First-principles data

compound & space group & case & method & remark & computed VBM–CBM gap [eV] & measured \\
\hline
IrLiS2 & R-3m & - & DFT-LDA & - & 0.95 & - \\
Mo3S5Se & R3 & - & DFT-LDA & - & 0.32 & - \\
ordered Zn0.25Cd0.75Se0.25Te0.75 & Pmm2 & - & DD-RSH-CAM & - & 1.77 & - \\
AgCa2Ga & P4/mmm & - & r2SCAN+SOC & - & 0.00 & - \\
Cd8CuPt3 & Pm-3m & - & HSE06 hybrid DFT & - & 0.00 & - \\
Heusler MnNi2Sb & Fm-3m & - & HSE06 hybrid DFT & - & 0.00 & - \\
ordered Ge2.5Si0.5N4 & F-43m & ε_biax = -1.5% in the (111) plane & HSE06 hybrid DFT & - & 3.32 & - \\
kotulskite (palladium monotelluride) & P63/mmc & -2.25% strain along [0001], no Poisson relaxation & HSE06 hybrid DFT & - & 0.00 & unstrained PdTe (NiAs type, P63/mmc): band gap 0 eV (a metal, no gap) \\
BaO6SSe & R3 & ε_biax = +1.6% in the (0001) plane, all other strains zero & HSE12s & - & 5.82 & - \\
Lu3O4ScSe3 & Amm2 & - & r2SCAN+D3(BJ)-ATM & doubtful: the k-mesh, or the interpolation on it, may be too coarse & 0.63 & - \\
BCTaV & P-6m2 & constrained to the VTaCN lattice & BLYP & - & 0.00 & - \\
ferroelectric orthorhombic hafnia & - & - & GW (G0W0@r2SCAN) & - & 6.21 & HfO2 (monoclinic, P21/c): band gap 5.7 eV \\